Relaxed structures from a DFT study of interstitial H at the P core of the Lomer edge dislocation in GaP (F-43m)

They can include metastable forms and reference structures, such as a clean host or a free molecule. Learned potentials proposed many of the starting structures, and made any amorphous part.

The defect in the dipole's cell (Ga280HP280, charge +1), relaxed in r2SCAN:
561
Lattice="19.1433 -19.3605 -1.9294 19.1434 19.3605 1.9258 0 0 15.4207" pbc="T T T"
Ga 19.177 -17.296 0.001
P 17.375 -15.859 -0.001
P 21.19 -15.918 -0.002
Ga 19.668 -11.753 0.008
Ga 23.493 -11.806 0
Ga 15.906 -11.663 0
Ga 12.144 -11.502 0.001
P 25.491 -10.461 0
P 21.601 -10.378 0.002
P 10.205 -10.254 -0.001
P 14.075 -10.257 -0.001
P 17.82 -10.334 0
Ga 8.295 -6.414 -0.001
Ga 12.117 -6.412 -0.001
Ga 15.868 -6.308 -0.001
Ga 19.585 -6.22 -0.001
Ga 23.439 -6.211 -0.001
Ga 27.351 -6.153 0.008
Ga 31.318 -6.139 -0.002
P 10.205 -5.159 -0.001
P 6.459 -5.024 0
P 13.952 -5.023 -0.001
P 17.653 -4.839 -0.002
P 21.462 -4.828 -0.002
P 25.344 -4.776 0
P 33.342 -4.77 -0.002
P 29.322 -4.695 0.025
Ga 8.998 -1.19 -0.001
Ga 11.418 -1.189 -0.001
Ga 5.33 -0.791 0
Ga 15.087 -0.791 -0.001
Ga 1.479 -0.713 0
Ga 18.94 -0.715 -0.001
Ga 22.82 -0.672 -0.001
Ga 35.883 -0.662 -0.001
Ga 26.764 -0.579 0.004
Ga 31.902 -0.56 0.01
P 18.793 -18.645 1.926
Ga 21.4 -14.551 1.925
Ga 17.589 -14.498 1.925
P 23.407 -13.204 1.925
P 19.549 -13.133 1.925
P 15.839 -12.991 1.926
Ga 10.205 -8.962 1.927
Ga 14.065 -8.963 1.926
Ga 17.819 -8.992 1.926
Ga 21.6 -8.988 1.926
Ga 25.476 -9.034 1.929
P 8.272 -7.704 1.927
P 12.138 -7.702 1.926
P 15.944 -7.622 1.926
P 19.687 -7.589 1.926
P 23.531 -7.61 1.926
P 27.409 -7.578 1.933
Ga 10.207 -3.88 1.927
Ga 6.579 -3.716 1.927
Ga 13.836 -3.715 1.927
Ga 17.46 -3.482 1.926
Ga 21.278 -3.453 1.926
Ga 25.211 -3.377 1.926
Ga 33.487 -3.371 1.926
Ga 29.332 -3.227 1.929
P 8.451 -2.427 1.927
P 11.962 -2.427 1.927
P 4.921 -2.128 1.927
P 15.494 -2.127 1.926
P 19.281 -2.065 1.926
P 23.138 -2.034 1.926
P 35.562 -2.029 1.923
P 27.142 -1.931 1.927
P 31.553 -1.931 1.925
Ga 7.862 1.831 1.927
Ga 12.557 1.83 1.927
Ga 3.892 2.013 1.928
Ga 16.528 2.011 1.926
Ga 20.385 2.058 1.926
Ga 24.169 2.119 1.927
Ga 34.535 2.128 1.929
Ga 27.696 2.576 1.929
Ga 31.003 2.581 1.938
P 10.209 2.983 1.927
P 5.993 3.33 1.927
P 14.426 3.329 1.927
P 18.373 3.439 1.926
P 22.19 3.491 1.926
P 25.754 3.77 1.926
P 32.946 3.773 1.925
P 29.349 4.119 1.925
Ga 8.268 7.411 1.928
Ga 12.147 7.41 1.927
Ga 16.067 7.552 1.927
Ga 19.903 7.587 1.926
Ga 23.649 7.692 1.926
Ga 27.414 7.851 1.922
P 10.207 8.877 1.929
P 14.067 8.901 1.927
P 17.965 8.971 1.927
P 21.737 9.025 1.926
P 25.483 9.096 1.923
Ga 23.689 13.049 1.926
Ga 16.112 13.15 1.926
Ga 19.969 13.139 1.925
P 18.09 14.536 1.927
P 21.902 14.52 1.926
Ga 19.668 -11.753 3.842
P 21.601 -10.379 3.848
Ga 19.177 -17.296 3.851
P 17.375 -15.859 3.852
P 21.19 -15.919 3.852
Ga 23.492 -11.808 3.851
Ga 15.906 -11.663 3.853
Ga 12.144 -11.502 3.852
P 25.49 -10.465 3.852
P 10.206 -10.254 3.854
P 14.075 -10.257 3.853
P 17.82 -10.334 3.853
Ga 8.295 -6.414 3.855
Ga 12.117 -6.412 3.854
Ga 15.868 -6.307 3.854
Ga 19.587 -6.22 3.853
Ga 23.444 -6.209 3.853
Ga 27.369 -6.133 3.853
Ga 31.323 -6.128 3.852
P 10.206 -5.159 3.854
P 6.46 -5.024 3.855
P 13.953 -5.023 3.854
P 17.654 -4.839 3.853
P 21.465 -4.827 3.853
P 25.35 -4.772 3.853
P 33.348 -4.77 3.852
P 29.347 -4.66 3.853
Ga 8.997 -1.189 3.854
Ga 11.418 -1.189 3.854
Ga 5.329 -0.791 3.855
Ga 15.088 -0.791 3.854
Ga 1.476 -0.712 3.855
Ga 18.941 -0.715 3.853
Ga 22.823 -0.671 3.853
Ga 35.88 -0.666 3.852
Ga 26.771 -0.575 3.853
Ga 31.927 -0.572 3.852
P 7.427 0.515 3.854
P 12.988 0.515 3.854
P 3.523 0.667 3.855
P 16.893 0.665 3.853
P 20.767 0.712 3.853
P 24.652 0.783 3.853
P 34.052 0.788 3.852
P 28.228 1.29 3.853
P 30.469 1.289 3.853
Ga 10.209 4.447 3.854
Ga 6.153 4.712 3.855
Ga 14.265 4.711 3.854
Ga 18.162 4.806 3.854
Ga 21.973 4.853 3.853
Ga 25.656 5.094 3.853
Ga 33.046 5.1 3.852
Ga 29.349 5.37 3.853
P 8.249 5.966 3.855
P 12.168 5.967 3.854
P 16.152 6.157 3.854
P 20.014 6.22 3.854
P 23.719 6.366 3.853
P 27.416 6.571 3.853
P 31.283 6.572 3.852
Ga 10.205 10.319 3.856
Ga 14.076 10.331 3.855
Ga 17.962 10.361 3.853
Ga 21.735 10.365 3.853
Ga 25.493 10.389 3.853
P 16.028 11.749 3.854
P 23.613 11.733 3.853
P 12.14 11.793 3.857
P 19.868 11.772 3.853
Ga 18.28 15.911 3.854
Ga 22.098 15.877 3.854
P 20.278 17.298 3.853
Ga 17.623 -14.459 5.748
P 18.797 -18.643 5.78
Ga 21.409 -14.548 5.776
P 23.414 -13.201 5.779
P 19.572 -13.112 5.768
P 15.838 -12.991 5.78
Ga 10.207 -8.962 5.782
Ga 14.066 -8.964 5.781
Ga 17.822 -8.993 5.78
Ga 21.597 -8.994 5.778
Ga 25.476 -9.035 5.776
P 8.272 -7.704 5.782
P 12.14 -7.703 5.782
P 15.945 -7.624 5.781
P 19.688 -7.589 5.78
P 23.529 -7.613 5.778
P 27.409 -7.578 5.772
Ga 10.207 -3.88 5.782
Ga 6.579 -3.716 5.782
Ga 13.836 -3.715 5.782
Ga 17.46 -3.482 5.781
Ga 21.278 -3.454 5.78
Ga 25.211 -3.377 5.78
Ga 33.487 -3.371 5.779
Ga 29.332 -3.227 5.776
P 8.451 -2.427 5.782
P 11.962 -2.427 5.782
P 4.92 -2.128 5.782
P 15.494 -2.127 5.781
P 19.281 -2.065 5.781
P 23.138 -2.034 5.78
P 35.562 -2.029 5.781
P 27.142 -1.931 5.778
P 31.553 -1.931 5.779
Ga 7.863 1.83 5.782
Ga 12.557 1.83 5.782
Ga 3.892 2.013 5.782
Ga 16.528 2.011 5.781
Ga 20.385 2.058 5.78
Ga 24.169 2.119 5.779
Ga 34.535 2.128 5.774
Ga 27.696 2.576 5.776
Ga 31.003 2.581 5.767
P 10.209 2.982 5.782
P 5.993 3.329 5.782
P 14.426 3.329 5.782
P 18.373 3.439 5.781
P 22.19 3.491 5.781
P 25.754 3.77 5.78
P 32.946 3.773 5.779
P 29.349 4.119 5.78
Ga 8.269 7.41 5.781
Ga 12.148 7.41 5.782
Ga 16.068 7.552 5.782
Ga 19.903 7.588 5.781
Ga 23.649 7.692 5.78
Ga 27.414 7.851 5.784
P 10.209 8.877 5.782
P 14.068 8.901 5.782
P 17.965 8.973 5.782
P 21.737 9.025 5.781
P 25.483 9.096 5.783
Ga 23.689 13.049 5.78
Ga 19.969 13.14 5.781
Ga 16.113 13.152 5.782
P 18.091 14.536 5.781
P 21.903 14.52 5.781
Ga 19.206 -17.292 7.698
P 21.209 -15.913 7.706
P 17.453 -15.793 7.678
Ga 19.667 -11.755 7.704
Ga 23.495 -11.806 7.706
Ga 15.91 -11.663 7.706
Ga 12.147 -11.502 7.709
P 25.492 -10.462 7.706
P 21.601 -10.38 7.706
P 10.207 -10.254 7.71
P 14.078 -10.258 7.709
P 17.822 -10.333 7.708
Ga 8.295 -6.413 7.709
Ga 12.117 -6.412 7.709
Ga 15.868 -6.309 7.708
Ga 19.586 -6.221 7.708
Ga 23.438 -6.212 7.706
Ga 27.351 -6.154 7.697
Ga 31.318 -6.139 7.706
P 10.206 -5.159 7.709
P 6.459 -5.024 7.709
P 13.953 -5.023 7.709
P 17.653 -4.839 7.708
P 21.462 -4.828 7.708
P 25.343 -4.777 7.705
P 33.342 -4.77 7.706
P 29.322 -4.695 7.68
Ga 8.998 -1.19 7.709
Ga 11.418 -1.189 7.709
Ga 5.33 -0.791 7.71
Ga 15.088 -0.791 7.709
Ga 1.479 -0.713 7.71
Ga 18.94 -0.715 7.708
Ga 22.82 -0.672 7.707
Ga 35.883 -0.662 7.704
Ga 26.764 -0.579 7.702
Ga 31.902 -0.559 7.694
P 7.428 0.516 7.71
P 12.989 0.515 7.709
P 3.526 0.668 7.711
P 16.893 0.666 7.708
P 20.766 0.712 7.708
P 24.65 0.783 7.707
P 34.061 0.799 7.716
P 28.22 1.289 7.705
P 30.459 1.294 7.693
Ga 10.211 4.448 7.709
Ga 6.158 4.713 7.708
Ga 14.266 4.711 7.709
Ga 18.162 4.806 7.709
Ga 21.974 4.852 7.708
Ga 25.655 5.096 7.705
Ga 33.04 5.101 7.703
Ga 29.357 5.36 7.713
P 8.252 5.967 7.709
P 12.17 5.967 7.709
P 16.153 6.157 7.709
P 20.015 6.22 7.708
P 23.719 6.367 7.708
P 27.423 6.563 7.713
P 31.283 6.575 7.707
Ga 10.205 10.319 7.708
Ga 14.076 10.331 7.709
Ga 17.962 10.361 7.709
Ga 21.735 10.365 7.708
Ga 25.491 10.392 7.709
P 16.028 11.748 7.709
P 23.612 11.734 7.708
P 12.14 11.793 7.707
P 19.868 11.772 7.709
Ga 18.28 15.911 7.708
Ga 22.098 15.877 7.708
P 20.278 17.298 7.708
Ga 34.644 2.25 9.533
P 18.845 -18.634 9.636
Ga 17.616 -14.464 9.636
Ga 21.412 -14.547 9.636
P 23.416 -13.199 9.635
P 19.57 -13.117 9.636
P 15.841 -12.988 9.636
Ga 10.206 -8.961 9.637
Ga 14.067 -8.964 9.636
Ga 17.821 -8.994 9.636
Ga 21.596 -8.994 9.635
Ga 25.475 -9.035 9.634
P 8.272 -7.703 9.637
P 12.14 -7.703 9.637
P 15.945 -7.624 9.636
P 19.687 -7.59 9.636
P 23.527 -7.614 9.634
P 27.406 -7.578 9.632
Ga 10.206 -3.88 9.637
Ga 6.578 -3.716 9.637
Ga 13.836 -3.716 9.636
Ga 17.458 -3.483 9.636
Ga 21.272 -3.455 9.635
Ga 25.193 -3.384 9.634
Ga 33.483 -3.398 9.649
Ga 29.245 -3.304 9.605
P 8.45 -2.426 9.637
P 11.962 -2.428 9.636
P 4.92 -2.127 9.638
P 15.493 -2.127 9.636
P 19.278 -2.065 9.636
P 23.13 -2.034 9.635
P 31.458 -2.026 9.559
P 35.549 -2.027 9.635
P 27.121 -1.938 9.631
Ga 7.87 1.831 9.636
Ga 12.558 1.83 9.637
Ga 3.907 2.015 9.635
Ga 16.529 2.011 9.636
Ga 20.386 2.058 9.636
Ga 24.171 2.118 9.634
Ga 31.015 2.545 9.614
Ga 27.694 2.583 9.622
P 10.212 2.983 9.637
P 6.003 3.332 9.636
P 14.427 3.329 9.637
P 18.374 3.439 9.636
P 22.192 3.49 9.636
P 25.752 3.774 9.634
P 32.946 3.771 9.636
P 29.37 4.102 9.644
Ga 8.269 7.411 9.636
Ga 12.148 7.41 9.636
Ga 16.068 7.552 9.636
Ga 19.904 7.587 9.636
Ga 23.65 7.692 9.636
Ga 27.414 7.853 9.636
P 10.208 8.877 9.635
P 14.067 8.901 9.636
P 17.966 8.971 9.636
P 21.737 9.024 9.636
P 25.483 9.097 9.636
Ga 23.688 13.05 9.636
Ga 16.112 13.15 9.637
Ga 19.969 13.139 9.637
P 18.09 14.536 9.636
P 21.902 14.521 9.636
Ga 19.207 -17.292 11.575
P 21.209 -15.913 11.565
P 17.453 -15.793 11.594
Ga 19.667 -11.755 11.567
Ga 23.495 -11.806 11.564
Ga 15.91 -11.663 11.567
Ga 12.147 -11.502 11.564
P 25.491 -10.461 11.563
P 21.601 -10.38 11.564
P 10.207 -10.254 11.564
P 14.077 -10.258 11.564
P 17.822 -10.333 11.565
Ga 8.294 -6.413 11.565
Ga 12.117 -6.412 11.564
Ga 15.867 -6.309 11.564
Ga 19.584 -6.222 11.564
Ga 23.436 -6.214 11.563
Ga 27.348 -6.154 11.563
Ga 31.304 -6.148 11.563
P 10.205 -5.158 11.564
P 6.459 -5.023 11.565
P 13.952 -5.023 11.564
P 17.652 -4.839 11.564
P 21.46 -4.828 11.563
P 25.34 -4.778 11.563
P 33.335 -4.79 11.563
P 29.318 -4.686 11.563
Ga 9.002 -1.191 11.564
Ga 11.421 -1.191 11.565
Ga 31.246 -0.918 11.563
Ga 5.344 -0.793 11.565
Ga 15.087 -0.791 11.564
Ga 1.516 -0.711 11.565
Ga 18.939 -0.715 11.564
Ga 22.816 -0.673 11.563
Ga 35.985 -0.708 11.562
Ga 26.751 -0.587 11.563
P 7.437 0.517 11.565
P 12.989 0.515 11.564
H 33.158 0.515 11.56
P 3.547 0.671 11.566
P 16.893 0.666 11.564
P 20.765 0.712 11.564
P 24.647 0.781 11.564
P 34.484 1.057 11.562
P 28.184 1.303 11.563
P 30.422 1.268 11.563
Ga 10.211 4.448 11.565
Ga 6.159 4.714 11.565
Ga 14.266 4.711 11.564
Ga 18.163 4.806 11.564
Ga 21.975 4.851 11.564
Ga 25.658 5.095 11.563
Ga 33.05 5.101 11.562
Ga 29.357 5.365 11.563
P 8.252 5.968 11.564
P 12.17 5.967 11.564
P 16.154 6.157 11.564
P 20.016 6.219 11.564
P 23.721 6.366 11.563
P 27.423 6.566 11.563
P 31.287 6.573 11.563
Ga 10.2 10.316 11.563
Ga 14.075 10.328 11.565
Ga 17.963 10.359 11.564
Ga 21.736 10.364 11.564
Ga 25.491 10.392 11.563
P 16.027 11.745 11.563
P 23.612 11.735 11.563
P 12.135 11.788 11.562
P 19.868 11.771 11.564
Ga 18.275 15.907 11.563
Ga 22.096 15.877 11.563
P 20.276 17.3 11.566
P 18.797 -18.643 13.492
Ga 17.623 -14.459 13.524
Ga 21.41 -14.547 13.496
P 23.414 -13.2 13.493
P 19.572 -13.111 13.503
P 15.838 -12.991 13.493
Ga 10.206 -8.962 13.492
Ga 14.066 -8.964 13.492
Ga 17.821 -8.993 13.493
Ga 21.596 -8.994 13.493
Ga 25.475 -9.035 13.492
P 8.272 -7.704 13.492
P 12.139 -7.702 13.492
P 15.945 -7.624 13.492
P 19.687 -7.589 13.492
P 23.527 -7.613 13.492
P 27.406 -7.577 13.495
Ga 10.206 -3.88 13.492
Ga 6.578 -3.716 13.493
Ga 13.835 -3.716 13.492
Ga 17.458 -3.483 13.491
Ga 21.272 -3.455 13.491
Ga 25.193 -3.384 13.492
Ga 33.483 -3.398 13.477
Ga 29.245 -3.304 13.521
P 8.45 -2.426 13.492
P 11.962 -2.428 13.493
P 4.92 -2.127 13.492
P 15.493 -2.127 13.492
P 19.278 -2.065 13.491
P 23.13 -2.034 13.491
P 35.55 -2.027 13.49
P 27.122 -1.938 13.496
Ga 7.87 1.831 13.493
Ga 12.558 1.83 13.492
Ga 3.907 2.015 13.496
Ga 16.529 2.011 13.492
Ga 20.386 2.058 13.492
Ga 24.171 2.117 13.493
Ga 31.015 2.546 13.512
Ga 27.694 2.583 13.503
P 10.212 2.984 13.493
P 6.003 3.332 13.493
P 14.427 3.329 13.492
P 18.374 3.439 13.492
P 22.192 3.49 13.492
P 25.752 3.774 13.492
P 32.946 3.771 13.489
P 29.37 4.102 13.482
Ga 8.268 7.41 13.493
Ga 12.147 7.41 13.492
Ga 16.068 7.551 13.492
Ga 19.904 7.587 13.491
Ga 23.65 7.691 13.491
Ga 27.414 7.853 13.49
P 10.207 8.877 13.492
P 14.067 8.9 13.492
P 17.966 8.97 13.492
P 21.738 9.024 13.491
P 25.483 9.097 13.49
Ga 16.116 13.141 13.492
Ga 19.968 13.139 13.492
Ga 23.688 13.05 13.491
P 18.087 14.534 13.492
P 21.901 14.521 13.491
P 31.458 -2.026 13.567
Ga 34.644 2.25 13.591
P 7.429 0.516 15.42
P 12.989 0.515 15.42
P 3.526 0.668 15.42
P 16.893 0.666 15.419
P 20.766 0.712 15.419
P 24.65 0.783 15.42
P 34.061 0.799 15.408
P 28.22 1.289 15.421
P 30.459 1.294 15.433
Ga 10.21 4.448 15.421
Ga 6.158 4.714 15.422
Ga 14.265 4.711 15.42
Ga 18.162 4.806 15.419
Ga 21.974 4.852 15.419
Ga 25.656 5.096 15.421
Ga 33.04 5.101 15.422
Ga 29.357 5.36 15.413
P 8.252 5.968 15.421
P 12.169 5.967 15.42
P 16.153 6.157 15.42
P 20.015 6.22 15.419
P 23.72 6.367 15.419
P 27.423 6.563 15.414
P 31.283 6.575 15.418
Ga 10.2 10.316 15.421
Ga 14.074 10.328 15.42
Ga 17.963 10.359 15.42
Ga 21.735 10.364 15.418
Ga 25.491 10.392 15.418
P 16.027 11.745 15.421
P 23.612 11.734 15.418
P 12.135 11.788 15.422
P 19.868 11.771 15.419
Ga 18.275 15.907 15.42
Ga 22.096 15.876 15.42
P 20.276 17.3 15.417
